Calculated properties

Crystal  Space group  System  Functional  Remark  Result  observed
NaO6Sn2Sr  Cmmm, No. 65  -  DFT-r2SCAN  -  density 5.611 g/cm³; mean distance to the nearest neighbour 2.154 Å; lattice constant a 7.952 Å; lattice constant b 8.069 Å; lattice constant c 4.096 Å; mean distance from the Sn site to its 6 nearest neighbours 2.044 Å  -
Al7As6Sb  R3m  -  DFT-PBEsol  -  density 3.805 g/cm³; mean distance to the nearest neighbour 2.468 Å; lattice constant a 4.062 Å; lattice constant c 69.66 Å; mean distance from the Al site to its 4 nearest neighbours 2.489 Å  -
CrTaTe4  P2/m  -  rev-vdW-DF2  -  density 7.737 g/cm³; mean distance to the nearest neighbour 2.726 Å; lattice constant a 6.423 Å; lattice constant b 3.730 Å; lattice constant c 6.658 Å; β of the conventional cell 90.11 °  -
Bi4Se3Te3  C2, No. 5  -  DFT-PBEsol  -  density 7.885 g/cm³; mean distance to the nearest neighbour 2.853 Å; lattice constant a 11.07 Å; lattice constant b 7.716 Å; lattice constant c 7.485 Å; β of the conventional cell 106.5 °  -
Ta7W  P2/m, No. 10  -  DFT-PBEsol  -  density 17.32 g/cm³; mean distance to the nearest neighbour 2.798 Å; lattice constant a 2.826 Å; lattice constant b 9.235 Å; lattice constant c 5.407 Å; β of the conventional cell 99.88 °  -
CaF6InLi  P-31c, No. 163  -  DFT-PBE  -  density 3.675 g/cm³; mean distance to the nearest neighbour 2.107 Å; lattice constant a 5.366 Å; lattice constant c 9.995 Å; mean distance from the In site to its 6 nearest neighbours 2.101 Å  -
Si (elemental silicon)  Ia-3, No. 206  -  DFT-PBEsol  -  density 2.594 g/cm³; mean distance to the nearest neighbour 2.345 Å; lattice constant a 6.601 Å; shortest distance from Si to another atom 2.345 Å  density = 2.559 g/cm³ (Si-III (gamma), cubic, metastable, after pressure release), a = 6.636 Å (bc8)
IrAl3  Pm-3m  -  DFT-PBEsol  -  density 7.981 g/cm³; mean distance to the nearest neighbour 2.719 Å; lattice constant a 3.845 Å; shortest distance from Ir to another atom 2.719 Å  -
MgO3Ru  C2/c, No. 15  -  DFT-PBE  -  density 4.904 g/cm³; mean distance to the nearest neighbour 1.963 Å; lattice constant a 9.976 Å; lattice constant b 8.963 Å; lattice constant c 5.290 Å; β of the conventional cell 96.77 °  -
Ag2BKN2  I4/mmm, No. 139  -  DFT-PBEsol  -  density 5.561 g/cm³; mean distance to the nearest neighbour 1.959 Å; lattice constant a 4.112 Å; lattice constant c 10.37 Å; mean distance from the K site to its 20 nearest neighbours 3.187 Å  -
Al3In3NSb5  Pm, No. 6  -  DFT-PBEsol  -  density 5.290 g/cm³; mean distance to the nearest neighbour 2.480 Å; lattice constant a 7.472 Å; lattice constant b 4.197 Å; lattice constant c 10.49 Å; β of the conventional cell 90.35 °  -
O6SnSr2Ti  Fm-3m, No. 225  uniaxial strain ∥ [110]: +3%  DFT-PBEsol  -  density 5.691 g/cm³; mean distance to the nearest neighbour 2.126 Å; shortest distance from O to its first shell of neighbours 1.931 Å; longest distance from O to its first shell of neighbours 2.055 Å; mean transverse strain -0.732 %  -
AgIr  P-6m2, No. 187  -  DFT-PBE  -  density 15.63 g/cm³; mean distance to the nearest neighbour 2.749 Å; lattice constant a 2.749 Å; lattice constant c 4.872 Å; mean distance from the Ir site to its 12 nearest neighbours 2.828 Å  -
η-Cu2In  -  -  DFT-PBE  -  density 8.617 g/cm³; mean distance to the nearest neighbour 2.618 Å; lattice constant a 4.477 Å; lattice constant c 5.370 Å; mean distance from the Cu site to its first shell of neighbours 2.837 Å  a = 4.278, c = 5.249 Å (Ni2In type)
spinel O4V3  -  (001) in-plane biaxial strain of -2.4%  DFT-PBEsol  -  density 4.969 g/cm³; mean distance to the nearest neighbour 1.948 Å; longest distance from V to its first shell of neighbours 2.053 Å; strain normal to the (001) plane 6.363 %  -
Fe3Mn2Pt3  Pmm2, No. 25  -  DFT-PBEsol  doubtful  density 14.17 g/cm³; mean distance to the nearest neighbour 2.520 Å; lattice constant a 2.635 Å; lattice constant b 8.400 Å; lattice constant c 4.569 Å; mean distance from the Pt site to its 12 nearest neighbours 2.635 Å  -
Y4P3F3  P2/m  -  DFT-PBE  -  density 3.783 g/cm³; mean distance to the nearest neighbour 2.355 Å; lattice constant a 5.875 Å; lattice constant b 4.304 Å; lattice constant c 8.823 Å; β of the conventional cell 95.85 °  -
diamond-cubic Ge  Fd-3m  -  DFT-r2SCAN  -  density 5.282 g/cm³; mean distance to the nearest neighbour 2.457 Å; lattice constant a 5.674 Å; mean distance from the Ge site to its 4 nearest neighbours 2.457 Å  density = 5.32 g/cm³ (diamond, 298 K), a = 5.658 Å (diamond, table headed low temperature)
V6BC3  Amm2  -  DFT-r2SCAN  -  density 6.319 g/cm³; mean distance to the nearest neighbour 2.087 Å; lattice constant a 2.974 Å; lattice constant b 8.029 Å; lattice constant c 7.758 Å; mean distance from the V site to its first shell of neighbours 2.352 Å  -
Sc2Te3 (scandium sesquitelluride)  R-3m, No. 166  -  PBE+D3(BJ)  -  density 5.525 g/cm³; mean distance to the nearest neighbour 2.859 Å; lattice constant a 4.060 Å; lattice constant c 29.85 Å; mean distance from the Sc site to its 6 nearest neighbours 2.914 Å  Sc2Te3 (phase not stated): density = 5.29 g/cm³
zinc blende lithium chloride  -  -  r²SCAN+D3(BJ)  -  density 1.785 g/cm³; lattice constant a 5.403 Å  LiCl (Fm-3m): density = 2065 kg/m³
Au7GeSi  P3m1  -  DFT-PBE  -  density 15.17 g/cm³; mean distance to the nearest neighbour 2.706 Å; lattice constant a 4.726 Å; lattice constant c 8.373 Å; mean distance from the Au site to its first shell of neighbours 2.967 Å  -
HfO6Sr2Zr  P4/mmm, No. 123  -  DFT-PBE  -  density 6.254 g/cm³; mean distance to the nearest neighbour 2.245 Å; lattice constant a 5.879 Å; lattice constant c 4.156 Å; mean distance from the Sr site to its 12 nearest neighbours 2.939 Å  -
AlGaIn2Se6  R3, No. 146  -  DFT-PBE  -  density 5.511 g/cm³; mean distance to the nearest neighbour 2.611 Å; lattice constant a 6.747 Å; lattice constant c 18.35 Å; mean distance from the Se site to its 4 nearest neighbours 2.712 Å  -